* Be2TeSe [P-4m2], electrons in the conduction band: HSE06 + spin-orbit coupling thermopower at 900 K for a doping level of 1e+18 cm⁻³ -543 uV/K, thermopower at 900 K for a doping level of 1e+19 cm⁻³ -349 uV/K, thermopower at 900 K for a doping level of 1e+20 cm⁻³ -182 uV/K
* Ag2Ta4O11 [R-3c], electrons in the conduction band: r2SCAN + spin-orbit coupling thermopower at 900 K for a doping level of 1e+18 cm⁻³ -660 uV/K, thermopower at 900 K for a doping level of 1e+19 cm⁻³ -463 uV/K, thermopower at 900 K for a doping level of 1e+20 cm⁻³ -276 uV/K, thermopower at 900 K for a doping level of 1e+21 cm⁻³ -123 uV/K
* BaZnF4 [Cmc21], electrons in the conduction band: HSE06 + spin-orbit coupling thermopower at 900 K for a doping level of 1e+18 cm⁻³ -552 uV/K, thermopower at 900 K for a doping level of 1e+19 cm⁻³ -355 uV/K, thermopower at 900 K for a doping level of 1e+20 cm⁻³ -170 uV/K
* Ag2Al2GeO6 [C2/m], electrons in the conduction band: r2SCAN + spin-orbit coupling thermopower at 900 K for a doping level of 1e+18 cm⁻³ -568 uV/K, thermopower at 900 K for a doping level of 1e+19 cm⁻³ -371 uV/K, thermopower at 900 K for a doping level of 1e+20 cm⁻³ -185 uV/K
* LuPt2B [P6222], electrons: r2SCAN + spin-orbit coupling (remark: The undoped crystal's own electrons and holes change the coefficient by 10 μV/K or more up to 10²⁰ per cm³ at 300 K, up to 10²¹ at 600 K and up to 10²¹ at 900 K, and the second set's often at heavier doping and lower temperature too. Those values, of which some even have their sign reversed, hang on the overlap, and on giving electrons and holes the same relaxation time. r2SCAN can close a real gap. HSE06 gives these bands no gap) thermopower at 900 K for a doping level of 1e+18 cm⁻³ -11 uV/K, thermopower at 900 K for a doping level of 1e+19 cm⁻³ -12 uV/K, thermopower at 900 K for a doping level of 1e+20 cm⁻³ -16 uV/K, thermopower at 900 K for a doping level of 1e+21 cm⁻³ -59 uV/K
* Wadsley–Roth Nb9VO25, electrons in the conduction band: HSE06 + spin-orbit coupling thermopower at 900 K for a doping level of 1e+18 cm⁻³ -680 uV/K, thermopower at 900 K for a doping level of 1e+19 cm⁻³ -482 uV/K, thermopower at 900 K for a doping level of 1e+20 cm⁻³ -285 uV/K, thermopower at 900 K for a doping level of 1e+21 cm⁻³ -111 uV/K
* TeO3 [Pnma], holes: r2SCAN + spin-orbit coupling thermopower at 900 K for a doping level of 1e+18 cm⁻³ 854 uV/K, thermopower at 900 K for a doping level of 1e+19 cm⁻³ 655 uV/K, thermopower at 900 K for a doping level of 1e+20 cm⁻³ 457 uV/K, thermopower at 900 K for a doping level of 1e+21 cm⁻³ 261 uV/K
* AlTa3(PO4)6 [R3], electrons in the conduction band: HSE06 + spin-orbit coupling (remark: The electrons are so heavy that they may hop rather than move in bands, which the calculation assumes) thermopower at 900 K for a doping level of 1e+18 cm⁻³ -785 uV/K, thermopower at 900 K for a doping level of 1e+19 cm⁻³ -587 uV/K, thermopower at 900 K for a doping level of 1e+20 cm⁻³ -388 uV/K, thermopower at 900 K for a doping level of 1e+21 cm⁻³ -188 uV/K